Q: What does BEEF-vdW give for Mn2Co3Al intermetallic (Cmmm, No. 65)?
A: The formation energy from the elements is -0.25 eV atom⁻¹.

Task: estimate the revTPSS result for CaIrRuSn2 intermetallic (I-4m2, No. 119).
Answer: volume per atom 21.4 Å^3/atom

Task: estimate the PET-OMAD-S (machine-learned potential) result for HfAuGa intermetallic (F-43m, No. 216).
Answer: volume per atom 19.8 Å^3/atom

Q: What does HSE give for cesium strontium fluoride (Cs2SrF4) (I4/mmm, No. 139) (biaxially strained by +1% in the (001) plane) (remark: without LO-TO splitting)?
A: The highest optical phonon frequency at Γ is 323 cm-1.

Q: What does GGA-PBEsol give for Mg4Zn2Te3S3 (P1, No. 1)?
A: The bulk elastic modulus is 50 GPa.

Q: What does RPA@r²SCAN give for TaCoPtZn intermetallic (I-4m2, No. 119)?
A: The formation energy from the elements is -0.40 eV atom⁻¹.

Task: estimate the TM result for Mo2IrCu intermetallic (Fmmm, No. 69).
Answer: near-Fermi-level density of states (DOS, window half-width ≈ 0.4 eV) 0.967 states/eV per atom

Q: What does AM05 give for titanium silver boride (Ti2AgB2) (Cmmm, No. 65) (remark: doubtful: it includes the strain energy of another functional's geometry)?
A: The formation energy from the elements is -0.63 eV atom⁻¹.

Task: estimate the HSE result for TiReSeTe3 (P3m1, No. 156).
Answer: near-Fermi-level density of states (DOS, window half-width ≈ 0.2 eV) 0.315 states/eV per atom and spin polarization around the Fermi energy 10.43 %

Task: estimate the PBEsol+SOC result for Ti2CuAl3 (R-3m) (+1.5% biaxial strain in the (11-20) plane).
Answer: near-Fermi-level density of states (DOS, window half-width ≈ 0.2 eV) 0.962 states/eV per atom, maximum atom-resolved spin moment 0.208 μ_B and maximum absolute local orbital moment 0.003 μ_B

Q: What does DFT-LDA give for BaSrTiNbO6 (F-43m, No. 216) (remark: doubtful: it includes the strain energy of another functional's geometry)?
A: The formation energy from the elements is -3.40 eV atom⁻¹.

Task: estimate the HSEsol+SOC result for lanthanum rhodium telluride (LaRhTe) (F-43m, No. 216).
Answer: theoretical band gap E_g 1.15 eV

Q: What does MACE-MPA-0 (machine-learned potential) give for barium rhodium silicide (BaRh2Si) (R-3m, No. 166)?
A: The bulk elastic modulus is 68 GPa.

Q: What does r²SCAN+D3(BJ) give for gray selenium (biaxially strained by -3% in the (0001) plane)?
A: The strain energy is 3.652 meV per atom and the mean in-plane stress (negative in compression) is -0.689 GPa.

Q: What does optB88-vdW give for Tl5Cl2Br3 (C2/m, No. 12)?
A: The theoretical band gap E_g is 2.22 eV.

Q: What does DFT-LDA give for Zr4ZnC2Sb (P-6m2) (on the lattice of Zr4SnC2Sb)?
A: The theoretical band gap E_g is 0.00 eV.

Q: What does DFT-LDA give for Cd3Zn4S6Se (R3m, No. 160)?
A: The theoretical band gap E_g is 0.92 eV.

Task: estimate the GGA-PBEsol result for Ti3MoRu2 (P4/mmm).
Answer: near-Fermi-level density of states (DOS, window half-width ≈ 0.4 eV) 0.670 states/eV per atom

Task: estimate the PET-MAD-S 1.6 (machine-learned potential) result for MgZn3Se3Te (Amm2, No. 38).
Answer: Hill shear modulus 24.84 GPa, VRH Young's modulus 64.47 GPa, VRH Poisson's ratio 0.298, polycrystalline longitudinal sound velocity 4.218 km s⁻¹, isotropic aggregate V_S 2.263 km s⁻¹ and Debye temperature from elastic constants 257.2 K

Task: estimate the MGGAC result for silver zirconium chloride (Ag2ZrCl6) (R-3, No. 148) (biaxially strained by +1% in the (0001) plane).
Answer: theoretical minimum vertical band gap 3.175 eV

Task: estimate the HSE result for TaV3Si2C2 (P3m1, No. 156).
Answer: min. optical phonon freq. at Γ (imag. as negative) 122.2 cm-1

Task: estimate the GGA-PBEsol result for PNbO4 (I41/a, No. 88).
Answer: volume per atom 9.6 Å^3/atom

Q: What does PBEsol0+SOC give for potassium silver iridium hydride (K2AgIrH6) (P-3m1, No. 164)?
A: The min. optical phonon freq. at Γ (imag. as negative) is 17.22 cm-1.

Task: estimate the r²SCAN result for Zn2PbSnS4 (P2/m).
Answer: formation energy from the elements -0.56 eV atom⁻¹